{"compound": "amorphous InGaZnO4", "system": "Ga atom (bonded to 4 O; 2.80 Å from the defect) at interstitial H (charge +1; as a hydroxyl; nearest metals Ga at 2.4 Å, In at 2.6 Å, Ga at 2.8 Å, Ga at 2.9 Å and Zn at 3.0 Å)", "method": "LAK on r2SCAN geometries", "remark": "such values missed their lab check; a learned potential made the glass; includes a lasting rearrangement of the glass", "⁷¹Ga quadrupolar coupling constant C_Q [MHz]": 22.2}
{"compound": "ordered Hf₀.₅Zr₀.₅O₂", "space_group": "Pc", "system": "pair made of an Al-for-Hf substitution and a vacancy on the O sublattice, polar orthorhombic phase, Hf and Zr in alternate (001) planes, charge 0, spin 1/2, on the O site with 2 Hf and 2 Zr at a mean 2.19 Å, about C1 symmetry, nucleus: Zr with 6 O at 2.03 to 2.26 Å, 3.52 Å from the atom with the most spin", "method": "PBEsol on HSE06 geometries", "remark": "hardly checked against measurements for such a metal; much of the isotropic part may be the PAW potential's error; the isotropic part is numerically unsure by about 3 MHz; the orbital term is left out, and may be large; the isotropic part lacks core polarization", "isotropic ⁹¹Zr HFCC [MHz]": -58.8}
{"compound": "α-cristobalite SiO₂ (101) with silanol number α_OH = 4.9 nm⁻² (single silanols)", "system": "Cl atom (bonded to Al; accepting an H bond from O; one of 2 alike) of intact adsorbed AlCl3, θ = 0.61 nm⁻²", "method": "r2SCAN+rVV10", "bond length d(Cl-Al) [Å]": 2.12, "H-to-acceptor distance in the hydrogen bond received from oxygen [Å]": 2.41, "z coordinate relative to the highest non-hydrogen atom of the slab without adsorbate [Å]": 1.6}
{"compound": "NH3 adsorbed on Mo(110) precovered with 2.9 (CH3)3CN per nm²", "system": "1.75 nm² cell", "method": "r2SCAN+rVV10//rev-vdW-DF2", "remark": "the same calculation in rev-vdW-DF2 missed its lab check on clean surfaces", "E_ad (negative = bound) [eV]": -0.88}
{"compound": "non-crystalline In–Ga–Zn oxide with [In]:[Ga]:[Zn] = 4:2:3", "system": "Ga atom (bonded to 4 O at 1.82 to 1.88 Å), pristine structure from quench run 4", "method": "LAK on r2SCAN geometries", "remark": "such values missed their lab check; a learned potential made the glass", "⁷¹Ga quadrupolar coupling constant C_Q [MHz]": -14.2}
{"compound": "bare, unpassivated (110) RuAl", "system": "surface Al atom (bonded to 6 Ru and 3 Al, and to Si of the adsorbate; 0.1 Å below the adsorbate-free surface's top heavy atom; one of 2 alike) beside intact adsorbed SiH3, θ = 1.00 nm⁻²", "method": "PBEsol ΔSCF on r2SCAN+rVV10 geometries", "remark": "its lab check passed, but had no case like this; partly dissociated, with a bond stretched by over 18%; at best metastable, as a reacted form is lower", "Al 2p3/2 BE shift from the substrate signal [eV]": 0.06}
{"compound": "HCHO* dissociation to HCO* + H* at the (111) surface of iridium", "method": "rev-vdW-DF2", "remark": "this method missed its lab check; the saddle is mainly another motion than the bond's breaking", "barrier height from the adsorbed reactant to the transition state [eV]": 0.18, "apparent activation barrier, referenced to the gas-phase reactant [eV]": -0.89}
{"compound": "surface reaction cyclo[CH(SiCl₃)CHCHCHCH](ads) → cyclo[CH(SiCl₂)CHCHCHCH](ads) + Cl(ads) on MnP-type RhSi(011) (Si termination, b < a < c setting)", "method": "harmonic transition-state theory on r2SCAN+rVV10//rev-vdW-DF2", "remark": "the same calculation in rev-vdW-DF2 missed its lab check on barriers", "base-10 logarithm of the forward reaction rate constant in s⁻¹ at 200 °C": -1.9, "base-10 logarithm of the forward reaction rate constant in s⁻¹ at 300 °C": 0.8, "base-10 logarithm of the forward reaction rate constant in s⁻¹ at 400 °C": 2.8, "log10(k_rev/s⁻¹) at 300 °C, per site at unit coverages": -14.3, "log10 γ at 300 °C, γ = reaction probability per gas-surface collision": -1.8}